[r²SCAN+D4] YAs2O4Cl (P2/c): net magnetization = 0.00 μB/atom
[r²SCAN+rVV10] Y4Ni2RuI2 (No. 164): net magnetization = 0.00 μB/atom